compound & space group & functional & remark & net magnetization [μ_B/atom] \\
\hline
Nb$_2$SiO$_7$ & C2/c, monoclinic & r2SCAN+rVV10 & - & 0.00 \\
AuCoCuSe$_3$ & Pca2$_1$, orthorhombic & r2SCAN+rVV10 & the magnetic order is undecided & 0.14 \\
mercury(II) metavanadate & Pbcn, orthorhombic & r²SCAN & - & 0.00 \\
Fe$_{23}$Cd$_7$O$_{40}$ & P1, triclinic & r2SCAN+U & - & 0.00 \\
aluminium oxybromide & Pca2$_1$, orthorhombic & rev-vdW-DF2 & - & 0.00 \\
AgMoPO$_4$F$_2$ & P2$_1$/c, monoclinic & r2SCAN+rVV10 & the magnetic order is undecided & 0.00 \\
Fe$_2$CaS$_4$ & P$\bar{3}$m1, trigonal & r2SCAN+rVV10 & - & 0.00 \\
In$_2$PdGeTe$_5$ & P$\bar{3}$m1, trigonal & r2SCAN+rVV10 & - & 0.00 \\
BiNi$_2$ & Pmma, orthorhombic & r2SCAN+rVV10 & the magnetic order is undecided & 0.45 \\
PbW$_3$ & Pmmn, orthorhombic & r²SCAN & - & 0.00 \\
RuSi$_2$O$_6$ & C2/c, monoclinic & r²SCAN & - & 0.00 \\
Cr5Nb2W2O18 & P-421m & r2SCAN+U & the magnetic order is undecided & 0.37 \\